DFT (PBE) gives ZrHfCN [P4/mmm] a formation enthalpy of -1.41 eV per atom.

DFT (PBEsol) predicts that NaMgAs [P4/nmm] has a formation enthalpy of -0.62 eV per atom.

MACE-MPA-0 (machine-learned potential) gives In$_{2}$Ca [P6$_{3}$/mmc] a formation enthalpy of -0.45 eV per atom.

r2SCAN+SOC predicts that MoGeC$_{2}$ [R3m] has a formation enthalpy of 0.54 eV per atom.

PBE+D3(BJ) predicts that ordered Mg$_{0.5}$Zn$_{0.5}$F$_{2}$ [I4$_{1}$md] (remark: doubtful: it includes the strain energy of another functional's geometry) has a formation enthalpy of -2.86 eV per atom.

DFT-LDA predicts that OsP$_{2}$ [Immm] (remark: doubtful: it includes the strain energy of another functional's geometry) has a formation enthalpy of -0.16 eV per atom. Measurements on OsP2 (Pnnm) find a formation enthalpy of -31.5 kcal/mol (298 K).

DFT-LDA predicts that PbCaF$_{6}$ [Fm$\bar{3}$m] has a formation enthalpy of -2.87 eV per atom.

DFT (PBEsol) predicts that SnPdAuIn [P3m1] has a formation enthalpy of -0.37 eV per atom.

DFT (PBEsol) gives ScAlN2 [P3m1] a formation enthalpy of -1.57 eV per atom.

DFT-LDA predicts that ScGa2InN4 [Cmmm] (remark: doubtful: it includes the strain energy of another functional's geometry) has a formation enthalpy of -0.67 eV per atom.

PET-MAD-S 1.6 (machine-learned potential) predicts that ordered Mg$_{0.5}$Hg$_{0.5}$S [P$\bar{4}$m2] has a formation enthalpy of -0.94 eV per atom.

r2SCAN meta-GGA gives IrLaSi$_{3}$ [I4mm] a formation enthalpy of -0.89 eV per atom.

DFT (PBEsol) gives GaAuO$_{2}$ [R$\bar{3}$m] a formation enthalpy of -1.25 eV per atom.

DFT (PBEsol) gives PbNa$_{2}$O$_{2}$ [I4/mmm] a formation enthalpy of -0.98 eV per atom.

DFT (PBEsol) predicts that TaIrNiAl [P4mm] has a formation enthalpy of -0.62 eV per atom.

DFT-LDA predicts that Ru$_{2}$Ti [I4/mcm] (remark: doubtful: it includes the strain energy of another functional's geometry) has a formation enthalpy of 0.12 eV per atom.

r2SCAN+rVV10 gives MoTiN$_{2}$ [Imm2] a formation enthalpy of -1.30 eV per atom.

r2SCAN meta-GGA gives D022 TaNi3 [I4/mmm] a formation enthalpy of -0.34 eV per atom.

r2SCAN meta-GGA predicts that ordered Hf$_{0.5}$Ti$_{0.5}$N [P4/nmm] (remark: doubtful: it includes the strain energy of another functional's geometry) has a formation enthalpy of -1.96 eV per atom.

SevenNet-0 (machine-learned potential) gives TiV2CN2 [P-6m2] a formation enthalpy of -0.89 eV per atom.

RPBE predicts that SnGeSSe [R3m] has a formation enthalpy of -0.32 eV per atom.

r2SCAN meta-GGA predicts that HfSiC$_{2}$ [P$\bar{4}$m2] (remark: doubtful) has a formation enthalpy of -0.14 eV per atom.

DFT (PBE) gives InPdAu$_{2}$ [P3m1] (remark: doubtful: it includes the strain energy of another functional's geometry) a formation enthalpy of -0.06 eV per atom.

PET-OMat-S (machine-learned potential) gives NbWGeSi$_{3}$ [P4mm] a formation enthalpy of -0.31 eV per atom.